Computed values

* amorphous Al2O3 with 7.2 OH per nm², reaction [C8H18O3P]H* + MoCl5 → [C8H18O3P]MoCl4* + HCl at a full inhibitor layer of octylphosphonic acid (bound by OctPO3H2 → OctPO3H2*; 4.5 per nm²), 1.11 nm² cell: HSE06-D3(BJ)//r2SCAN+rVV10 (remark: not checked against measurements; from a constrained structure, not a true saddle; one patch of a glass that a learned potential made; the reference layer relaxed to a lower form; the slab has a lower form) transition-state level, with the zero of energy at the separated reactants 2.19 eV, ΔE‡ (from the adsorbed state) 2.81 eV